Calculated properties

hybrid DFT (HSE06) gives V_O defect in the interface region of a-SiO$_{2}$ on a-InGaZnO$_{4}$ (at a depth of 0.7 Å in amorphous InGaZnO$_{4}$ from interface 2) (remark: one site in one model; one charge is only metastable; includes a wider rearrangement of the stack; this method missed its lab check) a transition level above valence band of amorphous InGaZnO4 (0/-2) of 4.11 eV and a transition level above valence band of amorphous InGaZnO4 (-1/-2) of 3.84 eV.